SnGeSi2O8 in P2/m, no. 10
functional: r2SCAN+rVV10
formation energy per atom: -2.35 eV/atom

Ir2Ni2GeSi in P4mm, no. 99
functional: PBEsol
formation energy per atom: -0.35 eV/atom

KGaC2O6 in R-3
functional: r²SCAN
formation energy per atom: -1.79 eV/atom

Hf8Ir2AgAu in I4/mmm, no. 139
functional: BLYP
remark: doubtful: it includes the strain energy of another functional's geometry
formation energy per atom: -0.49 eV/atom

CaMoO4 in P2/c
functional: r²SCAN
formation energy per atom: -2.71 eV/atom
expt.: CaMoO4 (powellite, tetragonal, I41/a): formation enthalpy = -1546 kJ/mol, or -2.6705 eV/atom (298 K)

CsRb2Au3P2 in R-3m, no. 166
functional: LDA
formation energy per atom: -0.49 eV/atom

Rb5AuO2Te in P4/mmm, no. 123
functional: r²SCAN
formation energy per atom: -1.19 eV/atom

La2AuSb in P4/mmm
functional: r²SCAN
formation energy per atom: -1.03 eV/atom

Hg3Mn3Se4Te2 in P3m1
functional: HSE06
remark: not the ground state; doubtful: it includes the strain energy of another functional's geometry
formation energy per atom: -0.58 eV/atom

Ag2HgGeS4 in I-42m, no. 121
functional: MACE-MPA-0 (machine-learned potential)
formation energy per atom: -0.22 eV/atom

Mg2Pb3S5 in R-3m, no. 166
functional: optB86b-vdW
formation energy per atom: -1.01 eV/atom

Cs2LaBiTe4 in P2/m, no. 10
functional: PBEsol
formation energy per atom: -1.03 eV/atom